DFT results

* cubic TiZrCa2O6 in Fm-3m: TPSS atomic volume 13 Å^3/atom